## tetragonal HfMoRhZr (P4mm, tetragonal), $\mathrm{Ag_{Rh}}$ center, substitution level 1/8
DFT (r2SCAN) results
density of states within about 0.4 eV of the Fermi level: 0.741 states/eV per atom